crystal & space group & case & theory & remark & result \\
\hline
Fm-3m NbN (100) on top of R-3 MgPdF$_6$ (21-3-2) & - & - & r²SCAN+rVV10 & this method failed a lab check: work of separation & work of separation per unit area 3.70 J/m^2 \\
Fm-3m Co$_2$FeAl (110) on F-43m GaAs (110) & - & - & r²SCAN+rVV10 with HSE06 band edges & this method failed a lab check: a barrier's change between two metals on one substrate & n-type barrier height 0.366 eV; p-type barrier height 0.940 eV \\
R-3c Ga$_2$O$_3$ (01-12) with a Fm-3m Li$_2$O (111) overlayer, coincidence cell 2 & - & - & r²SCAN+rVV10 with HSE06 band edges & - & valence band offset ΔE$_v$ (positive if lower in Ga$_2$O$_3$) 1.25 eV; conduction band offset ΔE$_c$ (positive if lower in Ga$_2$O$_3$) 3.28 eV \\
R-3 MgTiO$_3$ (01-12) with a 4H SiC (11-20) overlayer & - & - & r²SCAN+rVV10 with HSE06 band edges & - & valence band offset ΔE$_v$ (positive if lower in MgTiO$_3$) 3.09 eV; conduction band offset ΔE$_c$ (positive if lower in MgTiO$_3$) 0.961 eV \\
Aea2 Si2CN4(100) on I4/mmm Sr4P2O(001) & - & - & r²SCAN+rVV10 with HSE06 band edges & - & valence band offset ΔE$_v$ (positive if lower in Sr$_4$P$_2$O) -3.16 eV; conduction band offset ΔE$_c$ (positive if lower in Sr$_4$P$_2$O) 0.705 eV \\
Fd-3m Si (110) with a P2$_1$2$_1$2$_1$ Ag$_2$GeO$_3$ (001) overlayer & - & - & r²SCAN+rVV10 with HSE06 band edges & - & valence band offset ΔE$_v$ (positive if lower in Si) -0.847 eV; conduction band offset ΔE$_c$ (positive if lower in Si) -0.724 eV \\
CuZn(110) on ZrO2(−111) (baddeleyite structure) & - & - & r²SCAN+rVV10 with HSE06 band edges & - & n-type barrier height 1.55 eV \\
junction between LaInO$_3$ and PbZrO$_3$ grown on NdScO$_3$(001) & - & - & a dielectric-dependent hybrid + SOC & - & valence band offset ΔE$_v$ (positive if lower in PbZrO$_3$) -0.575 eV; calculated energy gap of LaInO$_3$ 4.91 eV; calculated energy gap of PbZrO$_3$ 3.32 eV \\
Fm-3m ScSe (100) on Pnma Sb$_2$Se$_3$ (100) & - & - & r²SCAN+rVV10 with HSE06 band edges & this method failed a lab check: a barrier's change between two metals on one substrate & n-type barrier height 0.0156 eV; p-type barrier height 1.33 eV \\
chalcopyrite Ga$_{0.5}$Al$_{0.5}$As & - & (211) surface plane & r²SCAN+rVV10 & - & surface energy γ 1.07 J/m^2 \\
R-3m RbTmO$_2$ (0001) on top of Fm-3m MgO (100) & - & - & r²SCAN+rVV10 & - & work of separation per unit area 0.141 J/m^2; shortest nearest-neighbor distance across the interface 4.26 Å; interface dipole (ID) -0.374 eV \\
C2/m NbAs2(20-1) on F-43m BeTe(110) & - & - & r²SCAN+rVV10 & - & shortest nearest-neighbor distance across the interface 2.25 Å; interface dipole (ID) 0.725 eV \\
Pnma BaI2(100) on P-31m SrSb2O6(10-12) & - & - & r²SCAN+rVV10 & - & work of separation per unit area 0.847 J/m^2; shortest nearest-neighbor distance across the interface 2.68 Å; interface dipole (ID) 1.65 eV \\
I-42d CuGaSe2(110) on R-3m RbSmO2(10-14) & - & - & r²SCAN+rVV10 with HSE06 band edges & 4f levels left out & valence band offset ΔE$_v$ (positive if lower in RbSmO$_2$) 1.18 eV; conduction band offset ΔE$_c$ (positive if lower in RbSmO$_2$) -2.34 eV \\
P-3m1 PtSe$_2$ (0001) on I-42d CuGaS$_2$ (101) & - & - & r²SCAN+rVV10 with HSE06 band edges & this method failed a lab check: a barrier's change between two metals on one substrate & n-type barrier height 1.38 eV; p-type barrier height 0.807 eV \\
Ca2LaAu3 & Cmmm & - & DFT (r2SCAN) & - & shear modulus 24 GPa; Young's modulus 64 GPa \\